First-principles data

* Ba2Ti4O9F2 (C2/m), Cl on the O site, 2a site (0, 0, 0), most favorable growth conditions for the defect: r2SCAN with HSE06 band edges (remark: further charges may be stable) formation energy for EF in the middle of the band gap 0.63 eV
* luzonite-type In0.75Ga0.25As (P-43m), In interstitial, under the most favorable growth conditions for the defect: r2SCAN+rVV10 with HSE06 band edges (remark: further charges may be stable) formation energy for EF in the middle of the band gap 1.83 eV
* Ag2ZnGeSe4 (I-4), Mn on the Zn site, under the most favorable growth conditions for the defect: r2SCAN with HSE06 band edges (remark: further charges may be stable) formation energy for EF in the middle of the band gap 0.00 eV
* trigonal YOF, Hf on the Y site, under the most favorable growth conditions for the defect: r2SCAN with HSE06 band edges formation energy for EF in the middle of the band gap -0.80 eV
* Ba2VN3 (Cmce), S on N's site, site 8f at 0 0.1 0.37, in the growth that favours it most: r2SCAN with HSE06 band edges (remark: further charges may be stable) formation energy for EF in the middle of the band gap 0.97 eV
* beta-RbSmMo2O8, Nb on the Mo site, under the most favorable growth conditions for the defect: r2SCAN with HSE06 band edges (remark: further charges may be stable) formation energy for EF in the middle of the band gap 1.27 eV
* scheelite LuNbO4 (I41/a), Mg on the Lu site, under the most favorable growth conditions for the defect: r2SCAN with HSE06 band edges formation energy for EF in the middle of the band gap 0.61 eV
* clinopyroxene MgGeO3, Mg-on-Ge antisite defect, under the most favorable growth conditions for the defect: r2SCAN with HSE06 band edges formation energy for EF in the middle of the band gap 3.18 eV